Calculated properties

a learned potential, quasi-harmonic to first order, on a structure that the potential relaxed and DFT didn't predicts that TiCuGa2 (P4/mmm) has an axial thermal expansivity (1/c)(dc/dT) at 300 K from an ML potential of 11.9 ×10⁻⁶ K⁻¹.
r²SCAN gives ThSi$_{2}$ (I4$_{1}$/amd) a calculated density of 7.77 g/cm3, a decomposition energy (negative if stable) of 14 meV/atom, an E$_{coh}$ of 5.71 eV per atom and a DOS at E$_{F}$ of 0.68 per eV per atom. In the lab, it shows a density of 7.96 g/cm³ (α).